Calculated properties

According to r2SCAN+rVV10, a regular In–O linkage near the interface of an amorphous Al2O3 film on a bixbyite In2O3(001) surface (0.6 Å into the bixbyite In2O3 from interface 2, total charge 0, reaction: In-O + H2O → In-OH + H-O) (remark: one path at one site in one model; the reactants have a lower arrangement; not checked against measurements) has an IS energy referenced to the separated reactants, neutral site and gas-phase H2O of 0.20 eV. At the r2SCAN+rVV10 level, a 3-layer stack of InSe in AbbA BccB AbbA stacking (stacking listed bottom to top, anions in uppercase, symmetric dual-gate doping, electronic temperature 300 K, fixed atomic positions) (remark: not checked against measurements; rough if the carriers fill a light pocket) shows a Fermi level position with respect to the VBM for 3×10¹³ holes/cm² of 11 meV, a Fermi level position with respect to the VBM for 1×10¹³ holes/cm² of 47 meV, a Fermi level position with respect to the VBM for 0.3×10¹³ holes/cm² of 81 meV, a Fermi level position with respect to the CBM for 0.3×10¹³ electrons/cm² of 53 meV, a Fermi level position with respect to the CBM for 1×10¹³ electrons/cm² of 128 meV and a Fermi level position with respect to the CBM for 3×10¹³ electrons/cm² of 368 meV.